Crystal	Symmetry	Case	Method	Remark	Formation enthalpy [eV/atom]
HfTiIr2	Pmma	4 + 4 superlattice	DFT (PBEsol)	-	-0.87
manganese cobalt ruthenium antimonide (MnCoRu₄Sb₂)	P4/mmm, no. 123	2 + 2 superlattice	PET-OMat-S (machine-learned potential)	not the ground state	0.10
Ba2Sr2Hg3Ga	Pm	2 + 2 superlattice	r2SCAN meta-GGA	-	-0.51
cadmium carbide (Cd₂C₃)	C2/m, no. 12	-	WC	doubtful: it includes the strain energy of another functional's geometry	0.90
LaNbVSi2C	P4/mmm	2 + 2 superlattice	r2SCAN meta-GGA	-	-0.66
intermetallic AgAuIn₂	P2₁/c, no. 14	2 + 2 superlattice	MACE-MPA-0 (machine-learned potential)	-	-0.12
intermetallic Sc₃Ru₂Co	P4/mmm, no. 123	-	HSE06 hybrid DFT	doubtful: it includes the strain energy of another functional's geometry	-0.54
CdHgC2N4	P-3m1	3 + 3 superlattice	HSE06 hybrid DFT	-	0.31
CdZn5Se3S3	R3	1 + 1 superlattice	DFT-LDA	doubtful: it includes the strain energy of another functional's geometry	-0.71
Mg₂Zn₂S₂SeTe	Pmm2, no. 25	1 + 1 superlattice	PET-OMat-S (machine-learned potential)	-	-0.93
Y4AgAuMg2	P4/nmm	2 + 2 superlattice	DFT (PBEsol)	-	-0.30
rubidium potassium copper carbide (RbKCu₂C₄)	P-4m2, no. 115	1 + 1 superlattice	DFT (PBEsol)	-	0.38